- hcp Ru (10-13)[1-210] symmetric tilt grain boundary containing In, A = 0.67 nm² per solute: DFT (PBEsol) (remark: the same calculation in r2SCAN missed its lab check) solute segregation energy to the lowest-energy site from a substitutional site in bulk Ru (negative if bound) -0.92 eV